Simulation summary

1. tetragonal ZnBaGe3 (I4mm, #107): r2SCAN formation energy -0.35 eV per atom
2. tetragonal NdOBr (P4/nmm, #129): r²SCAN+rVV10 formation energy -3.21 eV per atom
3. BiSc2Te2 (R-3m): r2SCAN formation energy -1.03 eV per atom
4. trigonal YSi3O2 (P-3m1, #164): r2SCAN formation energy -1.95 eV per atom